First-principles data

| Formula | Theory | Remark | Base-10 logarithm of the high-pressure limiting rate constant (in s⁻¹) at 200 °C | Base-10 logarithm of the high-pressure limiting rate constant (in s⁻¹) at 300 °C | Base-10 logarithm of the high-pressure limiting rate constant (in s⁻¹) at 400 °C |
|---|---|---|---|---|---|
| the gas-phase reaction BiH3 → BiH + H2 | transition-state theory on ωB97M-V//PBE0-D3(BJ) | not checked against measurements; the products need a change of spin | 1.7 | 3.8 | 5.3 |